{"compound": "cubic FeMn3", "space_group": "Pm-3m", "method": "r²SCAN", "density of states within about 0.4 eV of the Fermi level [states/eV per atom]": 1.406, "shear modulus (Hill average) [GPa]": 150.8, "Young's modulus (Hill average) [GPa]": 389.6, "Poisson's ratio (Hill average)": 0.291, "longitudinal speed of sound in a polycrystal [km/s]": 7.594, "transverse speed of sound in a polycrystal [km/s]": 4.120}
{"compound": "orthorhombic Mo2V3", "space_group": "Fmmm", "method": "r²SCAN+SOC", "density of states within about 0.4 eV of the Fermi level [states/eV per atom]": 1.029}
{"compound": "orthorhombic Pt8CuCo", "space_group": "Cmmm", "method": "HSE06", "density of states within about 0.4 eV of the Fermi level [states/eV per atom]": 0.561, "spin polarisation near the Fermi level [%]": -34.98, "largest spin moment on one atom [μB]": 2.486}
{"compound": "orthorhombic In3Nb2HfTi6", "space_group": "Cmmm", "method": "TASK", "density of states within about 0.4 eV of the Fermi level [states/eV per atom]": 0.969}
{"compound": "cubic NiS", "space_group": "Fm-3m", "method": "HSE06", "density of states within about 0.4 eV of the Fermi level [states/eV per atom]": 0.501, "highest zone-centre vibration of the computed cell [cm⁻¹]": 300.5}
{"compound": "tetragonal ZnLa4", "space_group": "I4/mmm", "method": "HSE06", "density of states within about 0.4 eV of the Fermi level [states/eV per atom]": 1.076, "highest zone-centre vibration of the computed cell [cm⁻¹]": 135.2}
{"compound": "La5YAu4Cd2", "space_group": "I4mm", "system": "on the lattice of La5YAu4Zn2", "method": "r²SCAN+SOC", "density of states within about 0.4 eV of the Fermi level [states/eV per atom]": 0.812}
{"compound": "cubic Pt3RuSr8", "space_group": "Pm-3m", "method": "HISS", "density of states within about 0.4 eV of the Fermi level [states/eV per atom]": 0.541, "shear modulus (Hill average) [GPa]": 12.71, "Young's modulus (Hill average) [GPa]": 33.88, "elastic constant C11 [GPa]": 79.48, "elastic constant C12 [GPa]": 10.85, "elastic constant C44 [GPa]": 5.56}
{"compound": "TiGa3N4", "space_group": "Pm-3m", "method": "PBEsol", "density of states within about 0.4 eV of the Fermi level [states/eV per atom]": 0.265, "shear modulus (Hill average) [GPa]": 114.2, "Young's modulus (Hill average) [GPa]": 293.1, "highest zone-centre vibration of the computed cell [cm⁻¹]": 552.0, "energy of mixing from GaN and TiN in the Fm-3m structure [meV/atom]": 135.7, "Poisson's ratio (Hill average)": 0.283}
{"compound": "tetragonal PdNiCo4Y6", "space_group": "I4/mmm", "method": "HSE06", "density of states within about 0.4 eV of the Fermi level [states/eV per atom]": 0.440, "spin polarisation near the Fermi level [%]": 16.32, "largest spin moment on one atom [μB]": 1.585}
{"compound": "SnGe5", "space_group": "Cm", "method": "PBEsol", "density of states within about 0.4 eV of the Fermi level [states/eV per atom]": 0.086}
{"compound": "orthorhombic IrCoTa2Zr2Si4", "space_group": "C222", "method": "PBEsol", "density of states within about 0.4 eV of the Fermi level [states/eV per atom]": 0.832, "spin polarisation near the Fermi level [%]": -5.95, "shear modulus (Hill average) [GPa]": 41.33, "Young's modulus (Hill average) [GPa]": 115.3, "highest zone-centre vibration of the computed cell [cm⁻¹]": 527.7, "largest spin moment on one atom [μB]": 0.722}
{"compound": "monoclinic Zn6NbZrY4", "space_group": "C2/m", "method": "LDA", "density of states within about 0.4 eV of the Fermi level [states/eV per atom]": 0.896}
{"compound": "tetragonal Ni4MoReTi6", "space_group": "I4/mmm", "method": "HSE06", "density of states within about 0.4 eV of the Fermi level [states/eV per atom]": 0.693}
{"compound": "cubic Ti2C", "method": "r²SCAN+SOC", "density of states within about 0.4 eV of the Fermi level [states/eV per atom]": 0.495}
{"compound": "Sr2CaNi3Si6", "space_group": "C2/m", "method": "HSE06", "density of states within about 0.4 eV of the Fermi level [states/eV per atom]": 0.250}